At the TASK level, a near-interface H-decorated P_Si defect in the polar-face SiO2/4H-SiC stack (3.2 Å deep in 4H-SiC, interface 1, Si-face (0001) 4H-SiC/SiO2) (remark: one site in one model; a metastable level in HSE06; the same calculation in HSE06 missed its lab check) shows a transition level above valence band of 4H-SiC (+1/0) of 1.24 eV.